Calculated properties

Within r2SCAN, Zr5GaSb2 (I4/mcm, #140) is found to have a shortest Ga–Ga bond length of 2.77 angstrom, a shortest Zr–Zr bond length of 2.77 angstrom, a first-neighbor distance r(Zr–Ga) of 2.87 angstrom and a first-neighbor distance r(Zr–Sb) of 2.92 angstrom.

Within r2SCAN, CoZn (P4/mmm, #123) is found to have a shortest Co–Co bond length of 2.51 angstrom and a shortest Zn–Zn bond length of 2.51 angstrom.